Task: estimate the rev-vdW-DF2 result for Mg3PbO4 (space group No. 107) (remark: doubtful: the cell and its end members may not have kept one structure).
Answer: alloy formation enthalpy from the P4/nmm parent compounds PbO and MgO 43.19 meV/atom

Q: What does DFT-LDA give for MgPbO2 (space group No. 99) (remark: doubtful: the cell and its end members may not have kept one structure)?
A: The alloy formation enthalpy from the P4/nmm parent compounds PbO and MgO is 60.59 meV/atom.